Calculated properties

theta-Al2O3 (C2/m), N on O's site next to a vacancy of Al, charge +3, spin 1/2, on the Al site with 4 O at a mean 1.77 Å and the O site with 3 Al at a mean 1.83 Å, about Cs symmetry, nucleus: O with 3 Al at 1.76 to 1.86 Å, 2.99 Å from the atom with the most spin, mean of 2 alike
functional: r²SCAN on HSE06 geometries
CQ(¹⁷O): 3.44 MHz
local spin population from Voronoi analysis: 0.008 electrons

m-ZrO2, Hg_{Zr} center, charge -1, spin 1/2, about C1 symmetry, nucleus: O with 3 Zr at 2.15 to 2.24 Å and 1 Hg at 2.32 Å, 2.66 Å from the atom with the most spin
functional: r²SCAN on HSE06 geometries
remark: this charge is never the stable one
CQ(¹⁷O): -2.60 MHz
local spin population from Voronoi analysis: 0.103 electrons

HfSiO4 (I41/amd), La on Hf's site next to La on Hf's site, charge -1, spin 1/2, about C2h symmetry, nucleus: O with 1 Si at 1.60 Å, 1 Hf at 2.09 Å and 1 La at 2.50 Å, 2.47 Å from the atom with the most spin, mean of 2 alike
functional: r²SCAN on HSE06 geometries
remark: the sign means little, as η is near 1
CQ(¹⁷O): 2.73 MHz

bixbyite Y2O3, Al_{Y}-H_{i} associate, charge +2, spin 1/2, on the Y site with 6 O at a mean 2.28 Å, about C1 symmetry, nucleus: O with 4 Y at 2.23 to 2.38 Å, 2.75 Å from the atom with the most spin
functional: DD-PBE0 on HSE06 geometries
remark: the sign means little, as η is near 1
CQ(¹⁷O): -1.04 MHz